crystal & case & functional & remark & migration barrier in the easiest direction minus the bulk's [eV] & migration barrier in the easiest direction minus the bulk's, plus the segregation energy [eV] \\
\hline
Al_i diffusion along the CsCl-type RuAl Σ5 (310)[001] symmetric tilt boundary & - & DFT (PBEsol) & not checked against measurements; may depend on the cell's width; the defect's lowest form includes an antisite, and might come apart; a path might leave an antisite behind & 1.69 & -2.83 \\
diffusion of the Al vacancy along the coincidence interface of RuAl(110) with Si-terminated 3C-SiC(111) & matched at 13:20 surface cells, rotated by 16.1°, SiC strained by 0.8% and -1.3% & DFT (r2SCAN) & this method missed its lab check; an idealized interface; not relaxed in its magnetic state & 0.18 & -1.25 \\